Ni₃AgIn₂ [P-6m2, hexagonal], neutral Ag-on-Ni antisite defect (AgNi), 36-atom cell, from the pure elements
functional: OFR2
remark: doubtful: it includes the strain energy of another functional's geometry
formation enthalpy: 0.38 eV

Ca4PdAg [P4/mmm], neutral Pd vacancy, 24-atom cell
functional: r2SCAN
DOS within ~0.4 eV of EF: 0.624 states/eV per atom

SnGe₄ [Cm, monoclinic], Bi substitutional on Sn (BiSn) (site 1 of 2), 1 in 6
functional: WC
remark: doubtful: it includes the strain energy of another functional's geometry
ΔE_sub: 0.87 eV

TaSn [P213], (001) surface, 5.4 Å film
functional: HSE06
DOS within ~0.2 eV of EF: 0.513 states/eV per atom

AuCu3-type uranium trialuminide, (1 1 1) surface plane, 12.2 Å film
functional: LDA
remark: not the ground state; doubtful
DOS within ~0.2 eV of EF: 1.932 states/eV per atom
spin polarization P close to the Fermi level: 44.99 %

In4GaTe5 [Immm], (010) surface, 9.2 Å film
functional: PBEsol
surface energy per unit area: 0.26 J/m^2

CrTi₃C₂N₂ [P4mm, tetragonal], P substitutional on C (PC) (next to 1 Cr and 5 Ti), 1 in 8
functional: HSE06
ΔE_sub: 1.96 eV

Zr₂Ti₃NbN₆ [Pm, monoclinic], neutral Zr-on-Ti antisite defect (ZrTi) (site 2 of 3), 24-atom cell
functional: r2SCAN
DOS within ~0.4 eV of EF: 0.365 states/eV per atom